First-principles data

When P on Si's site in Si2N2O (Cmc21) (net spin 0 μB at charge -1 and 1 μB at charge -2) is calculated with DD-r2SCAN (remark: it has rearranged away from the named sites; one charge is never the lowest (negative U); one vibration describes it poorly; such barriers missed their lab check, and real ones can be far lower), the classical capture barrier from the configuration-coordinate curves (electron capture at charge -1) is 0.40 eV.